{"compound": "sodium hexachloropalladate (Na2PdCl6)", "system": "neutral missing Na atom (V_Na) in a sheet, 36-atom host supercell", "method": "HSEsol", "remark": "doubtful", "ionisation energy [eV]": 8.47}
{"compound": "Al2GaIn2Sb5", "space_group": "No. 119", "system": "(100) surface, t_film = 4.5 Å", "method": "HSE06", "ionisation energy [eV]": 5.19}
{"compound": "VNa2KO4", "system": "(100) thin film, ca. 14 Å thick, in the ordered crystal's own setting, outermost O sites occupied by S", "method": "r²SCAN", "ionisation energy [eV]": 6.66}
{"compound": "BiAuSrSe3", "space_group": "No. 11", "system": "(010) surface, t_film = 12.2 Å", "method": "r²SCAN", "ionisation energy [eV]": 5.51}
{"compound": "HgAgRbSe2", "space_group": "No. 12", "system": "(010) surface, t_film = 6.6 Å", "method": "r²SCAN", "ionisation energy [eV]": 4.46}
{"compound": "Ga3N2P", "space_group": "No. 44", "system": "(100) surface, t_film = 8.5 Å", "method": "r2SCAN+D3(BJ)", "ionisation energy [eV]": 5.61}
{"compound": "Bi2Se2Te", "space_group": "No. 160", "system": "2D sheet, number of layers: 1", "method": "r2SCAN+D3(BJ)", "remark": "doubtful", "ionisation energy [eV]": 5.63}
{"compound": "Mo2Sn2S5Se3", "space_group": "No. 8", "system": "2D sheet, 2-layer stack", "method": "TM", "remark": "doubtful", "ionisation energy [eV]": 5.23}
{"compound": "rubidium calcium chloride (RbCaCl3)", "space_group": "No. 127", "system": "(100) surface, t_film = 7.4 Å", "method": "PBEsol", "ionisation energy [eV]": 7.00}
{"compound": "ZnMgSe2", "space_group": "No. 33", "system": "(110) surface, t_film = 10.7 Å", "method": "GAM", "ionisation energy [eV]": 5.57}
{"compound": "AgSbSe", "space_group": "Pnma", "system": "(010) surface, 6.4 Å film", "method": "PBEsol", "ionisation energy [eV]": 4.91}
{"compound": "AgPS", "space_group": "No. 62", "system": "(100) surface, t_film = 17.7 Å", "method": "r2SCAN+rVV10", "ionisation energy [eV]": 4.68}